| Formula | Space group | System | Theory | Remark | Result |
|---|---|---|---|---|---|
| GeRuSm | I4/mmm | (001) facet | r2SCAN | - | surface energy 0.56 J/m² |
| ClF32K15N16O16 | P1 | - | r2SCANh | - | calculated band gap 3.16 eV |
| N2O3Ti3 | C2/m | - | HSE06 | - | volume 11.3 Å³ per atom |
| CaCu2MgP2 | P-3m1 | (10-11) facet | r2SCAN+rVV10 | - | surface energy 1.12 J/m² |
| Al3Lu3O12Ti2 | Ia-3d | - | HSE06 | - | calculated least direct gap 2.92 eV; calculated band gap with spin-orbit coupling 2.92 eV |
| AlSb3Sr3 | Cmce | Zr_{Al} | a hydrogen-like model (on r2SCAN+rVV10's band mass) | a hydrogen-like estimate | Zr's donor level below the conduction-band bottom, by HSE06 0.03 eV; defect's deepest level by HSE06, from the nearer band edge 0.03 eV |
| Be2MgO8P2 | P2_1/c | - | r2SCAN | - | bulk modulus 109 GPa |
| β-CrPO4 | Cmcm | ion: Cu, by: interstitial, directions: 1 | r2SCAN (on a learned potential's structures, which DFT didn't relax again where its forces were small, with any size correction from that potential's own relaxations) | - | migration barrier for interstitial Cu along the easiest path 2.49 eV |
| Nb5Os2W | R-3m | (12-38) facet | r2SCAN | - | work function 3.92 eV |
| AsIrSe | Pca2_1 | (100) facet | r2SCAN+rVV10 | - | surface energy 1.62 J/m² |
| Au4Pd5Sn | Cmmm | (010) facet | PBEsol | - | surface energy 1.23 J/m² |
| Ba3C6Ni | P6_3/m | (0001) facet | r2SCAN | on (0001), next to Ba and C | barrier to splitting gaseous H2 in r2SCAN 0.17 eV; barrier to splitting adsorbed H2 in r2SCAN 0.24 eV; transition-state energy for splitting H2 in r2SCAN 0.17 eV; energy of H2's fragments side by side in r2SCAN -0.30 eV |
| Zr8B5AsN4 | P63/mmc | - | PBEsol | - | shear modulus 149 GPa; Young's modulus 366 GPa |
| AlB2-type B2Mg | - | (10-12) facet | r2SCAN | - | work function 3.52 eV |
| MgBe3Po2Te2 | P3m1 | - | r2SCAN+rVV10 | - | volume 25.2 Å³ per atom |
| F6GaHg3 | R-3m | - | r2SCAN+rVV10 | - | density-of-states mass of the electrons 0.65 mₑ; density-of-states mass of the holes 5.58 mₑ; electrons' least distance to the next band, among the states near their edge 0.36 eV; electron mass in the lightest direction 0.35 mₑ; electron mass in the heaviest direction 0.91 mₑ; distance from the electrons' edge to the other spin's 0.00 eV |